crystal & system & theory & remark & result \\
\hline
hydroxylated wurtzite ZnO(0001), with 5.6 bridging OH per nm² & ordered monolayer of the aminosilane C14H16F17NSi (O-H* + R-SiMe2(NMe2) → O-SiMe2R* + HNMe2, R = 1H,1H,2H,2H-perfluorodecyl) & rev-vdW-DF2 & not checked against measurements; the polar slab has an unscreened field; a small difference, which magnifies errors & reaction energy per added molecule (on going from 2.22 to 2.77 per nm², negative if favourable) -1.8 eV \\
bare Ag(111) & ordered monolayer of the phosphonic acid C6H7O3P (R-PO(OH)2 → RPO3H* + ½ H2, R = phenyl) & r2SCAN+rVV10 on rev-vdW-DF2 geometries & not checked against measurements; a small difference, which magnifies errors & reaction energy per added molecule (on going from 3.47 to 3.97 per nm², negative if favourable) -2.4 eV; reaction energy per added molecule (on going from 3.97 to 4.63 per nm², negative if favourable) -2.3 eV \\